Simulation summary

compound, symmetry, case, functional, result
Li2O4SrTi, I-42m, -, the Bethe-Salpeter equation (on r²SCAN's bands), binding energy of the lowest singlet exciton by the Bethe-Salpeter equation 1.860 eV; height of the first bright exciton above the lowest singlet 174 meV; separation of the lowest singlet from the first that isn't dark 174 meV; height of the lowest singlet exciton above the lowest triplet 268.6 meV
Br6KLuRb2, P2_1/c, gap: HSE06, the Bethe-Salpeter equation (on r²SCAN's bands), binding energy of the lowest singlet exciton by the Bethe-Salpeter equation 1.776 eV; height of the first bright exciton above the lowest singlet 164 meV; total oscillator strength of the first bright exciton 0.17 per nm³; best-polarised oscillator strength of the first bright exciton 0.5 per nm³; height of the lowest singlet exciton above the lowest triplet 155.0 meV
cristobalite-type BO4P, I-4, -, the Bethe-Salpeter equation (on r²SCAN's bands), binding energy of the lowest singlet exciton by the Bethe-Salpeter equation 1.383 eV; height of the first bright exciton above the lowest singlet 668 meV; separation of the lowest singlet from the first that isn't dark 561 meV; height of the lowest singlet exciton above the lowest triplet 455.3 meV
Be2(CO3)F2, Pba2, -, the Bethe-Salpeter equation (on r²SCAN's bands), binding energy of the lowest singlet exciton by the Bethe-Salpeter equation 4.463 eV; height of the first bright exciton above the lowest singlet 2070 meV; total oscillator strength of the first bright exciton 4.52 per nm³; best-polarised oscillator strength of the first bright exciton 13.6 per nm³; height of the lowest singlet exciton above the lowest triplet 450.3 meV
Cl6LuY, R3, -, the Bethe-Salpeter equation (on r²SCAN's bands), binding energy of the lowest singlet exciton by the Bethe-Salpeter equation 1.865 eV; height of the first bright exciton above the lowest singlet 0.000 meV; separation of the lowest singlet from the first that isn't dark 0.000 meV; total oscillator strength of the first bright exciton 0.12 per nm³; best-polarised oscillator strength of the first bright exciton 0.3 per nm³; height of the lowest singlet exciton above the lowest triplet 270.9 meV
IrKS6Sn2, P-31m, gap: HSE06, the Bethe-Salpeter equation (on r²SCAN's bands), binding energy of the lowest singlet exciton by the Bethe-Salpeter equation 0.582 eV; height of the lowest singlet exciton above the lowest triplet 141.1 meV
K2O3Ti, Cmcm, gap: HSE06, the Bethe-Salpeter equation (on r²SCAN's bands), binding energy of the lowest singlet exciton by the Bethe-Salpeter equation 1.672 eV; height of the first bright exciton above the lowest singlet 17 meV; total oscillator strength of the first bright exciton 0.54 per nm³; best-polarised oscillator strength of the first bright exciton 1.6 per nm³; height of the lowest singlet exciton above the lowest triplet 60.9 meV
MgO4S, I4_1/amd, -, the Bethe-Salpeter equation (on r²SCAN's bands), binding energy of the lowest singlet exciton by the Bethe-Salpeter equation 1.056 eV